Calculated properties

r²SCAN gives the (110) surface of Co21Ga2B6 [Fm-3m] (ending in Co7Ga2B2 over Co) a vacuum work function of 4.65 eV.
r²SCAN predicts that tetragonal LaB2C2(100) [P4/mbm, No. 127] (outermost layer La, subsurface B) has a vacuum work function of 2.13 eV.
r²SCAN predicts that orthorhombic Zn4La(001) [Cmcm, No. 63] (outermost layer LaZn2, subsurface 2 Zn) has a vacuum work function of 3.11 eV.
r²SCAN predicts that cubic IrSrP(111) [P213, No. 198] (outermost layer Ir, subsurface 3 P) has a vacuum work function of 3.99 eV.
r²SCAN predicts that the (001) surface of CrRh2Te4 [C2/m] (ending in Rh over Te) has a vacuum work function of 4.17 eV.
r²SCAN gives hexagonal Fe6ZrP4(0001) [P-6m2, No. 187] (outermost layer Fe3P3, subsurface ZrFe3P) a vacuum work function of 4.98 eV.
r²SCAN gives the (100) surface of TiRuRhGa [F-43m] (ending in half a plane of RuRh over TiGa) a vacuum work function of 3.58 eV.
r²SCAN predicts that rhombohedral AlGa2Rh4Y(0001) [R-3m, No. 166] (outermost layer Y, subsurface Rh) has a vacuum work function of 2.37 eV.